Calculated properties

At the level of a mean-field microkinetic model on r2SCAN+rVV10//rev-vdW-DF2 (worse than guessing on published processes), thermal ALD of Cu on Cu(111) from [Cu(Me-amd)]2, then O2 (doses: 10 Pa for 2 s then 100 Pa for 10 s, with 5 s purges, Me-amd: N,N'-dimethylacetamidinate) (remark: this model missed its lab check; the growth of metal is probably false, as such processes give oxides; the precursor already loosens a ligand as it lands; the model has no sink for the precursor's carbon, so any that stays limits growth; saturation is unsure, as dense layers rebuild the surface; unlimited, CVD-like growth from an endless supply of gas, with solid C favoured; not yet steady) shows a net Cu growth per cycle (200 °C) of 0.99 atoms/nm².